First-principles data

Task: estimate the DFT (r2SCAN) result for Ca5BaO6 (C2/m, monoclinic) (remark: doubtful).
Answer: direction-averaged hole mass mh (harmonic mean) 1.288 mₑ

Task: estimate the DFT-PBEsol result for PtCo3Ge4 (C2/m, monoclinic) (remark: without LO-TO splitting).
Answer: highest-frequency Γ mode without LO–TO splitting 319 cm⁻¹